Calculated properties

AlIn<sub>3</sub>N<sub>6</sub>Sc<sub>2</sub> [C2/m], (010) surface plane, 14.3 Å thick
functional: r2SCAN meta-GGA
electron affinity χ: 3.21 eV

stishovite (O<sub>2</sub>Si) [P4<sub>2</sub>/mnm], (001) surface plane, 9.4 Å thick
functional: DFT (PBEsol)
ionization potential (IP): 6.69 eV
measured: O2Si (amorphous): ionisation energy = 9.4 eV

CNb<sub>2</sub>O<sub>2</sub>Se [P2<sub>1</sub>], (100) surface plane, 5.4 Å thick
functional: DFT (PBEsol)
average nearest-neighbor distance ⟨d<sub>NN</sub>⟩: 1.970 Å
film thickness (nucleus to nucleus): 5.098 Å
minimum interatomic distance: 1.873 Å

O<sub>5</sub>SbTa [Cc]
functional: DFT (PBEsol)
remark: doubtful: it includes the strain energy of another functional's geometry
formation energy per atom: -2.11 eV/atom

H-BLaO<sub>3</sub>, (010) surface plane, 10.3 Å thick
functional: PBE+D4
remark: doubtful: it includes the strain energy of another functional's geometry
surface energy σ: 1.19 J/m2

La<sub>2</sub>O<sub>5</sub>Si [P2<sub>1</sub>/c], antimony substitutional on silicon, site fraction 1/4
functional: DFT (PBE)
M<sub>tot</sub> per cell: 1 Bohr magnetons
maximum site-projected spin moment: 0.243 Bohr magnetons

Ge<sub>2</sub>S<sub>3</sub>Se<sub>3</sub>Sn [P31m]
functional: PET-MAD-S 1.6+D3(BJ) (machine-learned potential)
G<sub>H</sub>: 19.43 GPa
Young's modulus E in the Hill approximation: 50.50 GPa
maximum zone-centre vibrational frequency of the computational cell: 352.6 1/cm
enthalpy of mixing ΔH<sub>mix</sub> from the P3m1 end members GeSSe and SnSSe: 18.79 meV per atom
Poisson's ratio (Voigt–Reuss–Hill average): 0.299

LaO<sub>4</sub>Ta [Cmc2<sub>1</sub>], (010) surface plane, 7.3 Å thick
functional: DFT (PBEsol)
ionization potential (IP): 6.46 eV

Al<sub>2</sub>N<sub>5</sub>Sc<sub>3</sub> [Immm]
functional: PET-OMat-S (machine-learned potential)
bulk modulus: 210 GPa

MoSeTe, freestanding sheet
functional: r²SCAN+SOC
remark: doubtful
ionization potential (IP): 5.10 eV

cubic NZr, hafnium substitutional on zirconium, site fraction 1/16
functional: DFT (PBE)
D(E) averaged from about 0.4 eV below to about 0.4 eV above E<sub>F</sub>: 0.311 states/eV per atom

Al<sub>2</sub>AsIn<sub>2</sub>Sb<sub>3</sub> [Cmm2]
functional: DFT (PBE)
theoretical electronic band gap: 0.28 eV

SSeZn<sub>2</sub> [R3m], (11-20) surface plane, 3.9 Å thick
functional: PET-OMat-S (machine-learned potential)
surface energy σ: 0.25 J/m2

GaInS<sub>2</sub> [R3m]
functional: r²SCAN+D3(BJ)
formation energy per atom: -0.75 eV/atom

calcite-type GaBO3 [R-3c], neutral B vacancy, 40-atom cell
functional: DFT (PBE)
average outward displacement of the defect's nearest neighbors: 0.068 Å
maximum host-atom displacement Δr<sub>max</sub>: 0.068 Å

MgPb<sub>4</sub>S<sub>6</sub>Sn [P2/m]
functional: DFT (PBE)
unit cell dimension a: 7.176 Å
unit-cell edge length b: 4.133 Å
unit-cell edge length c: 10.18 Å
density ρ: 6.405 g/cc
average nearest-neighbor distance ⟨d<sub>NN</sub>⟩: 2.841 Å
β (conventional cell): 90.20 degrees

AlBiO<sub>6</sub>Sc<sub>2</sub> [R-3]
functional: AM05
harmonic mean of the directional hole effective masses: 2.378 m_0

AgAsSr [P6<sub>3</sub>/mmc], (11-20) surface plane, 4.4 Å thick
functional: r2SCAN meta-GGA
surface energy σ: 0.83 J/m2

Ni<sub>3</sub>Pd<sub>2</sub> [C2/m], (100) surface plane, 7.4 Å thick
functional: DFT (PBE)
magnetic moment: 0.59 μ_B/atom

NaCl-type SYb, (001) surface plane, 11.3 Å thick
functional: r2SCAN meta-GGA
remark: 4f levels left out
electron affinity χ: 2.43 eV

O<sub>2</sub>V(B), (100) surface plane, 5.7 Å thick
functional: DFT (PBEsol)
D(E) averaged from about 0.4 eV below to about 0.4 eV above E<sub>F</sub>: 0.327 states/eV per atom
spin polarisation near the Fermi level: 95.11 %
maximum site-projected spin moment: 1.038 Bohr magnetons

GeSiW, (110) thin film, thickness of about 9 Å, with substitution of the outermost Ge by V
functional: DFT (PBEsol)
vacuum work function: 4.95 eV

C<sub>2</sub>NbSi [P-4m2], boron substitutional on carbon, site fraction 1/16
functional: DFT (PBEsol)
unit cell dimension a: 3.206 Å
unit-cell edge length c: 4.798 Å
avg. dopant–NN distance (4 neighbors): 2.084 Å
change in average atomic volume: 0.829 %

C<sub>2</sub>N<sub>3</sub>Ti<sub>5</sub> [C2/m], lead substitutional on titanium (next to 4 C and 2 N), site fraction 1/15
functional: DFT (PBE)
unit cell dimension a: 10.15 Å
unit-cell edge length b: 3.064 Å
unit-cell edge length c: 7.518 Å
avg. dopant–NN distance (6 neighbors): 2.295 Å
change in average atomic volume: 3.784 %